Calculated properties

CaC2 (P-1), started as P-1 (form 2)
functional: PET-MAD-S 1.6 (machine-learned potential)
remark: doubtful
energy relative to the I4/mmm structure: -15.59 meV/atom

La₄CoBi₂ (#11)
functional: DFT (LDA)
remark: doubtful: it includes the strain energy of another functional's geometry
energy relative to the I4/mmm structure: 59.83 meV/atom

In (Fm-3m)
functional: hybrid DFT (HSE06)
remark: doubtful: it includes the strain energy of another functional's geometry
energy relative to the I4/mmm structure: -25.71 meV/atom

Pt₂CuZn (#47)
functional: hybrid DFT (HSE06)
remark: doubtful: it includes the strain energy of another functional's geometry
energy relative to the I4/mmm structure: 6.72 meV/atom